First-principles data

- Mn at the Mo(110)/TiN(001) coincidence interface, substituting on the most open Mo site, one solute atom per 0.84 nm², matched at 12:10 surface cells, rotated by 26.2°, TiN strained by -1.9% and -4.1%: r²SCAN (remark: not checked against measurements; an idealized interface, with no sites tried inside the TiN) segregation energy from a substitutional site in bulk Mo (negative if bound) -0.28 eV
- gallium at the Σ5 (310)[001] symmetric tilt grain boundary in bcc molybdenum, one solute atom per 0.78 nm²: RPBE (remark: the same calculation in r2SCAN missed its lab check) segregation energy from a substitutional site in bulk Mo (negative if bound) (most stable site) -0.33 eV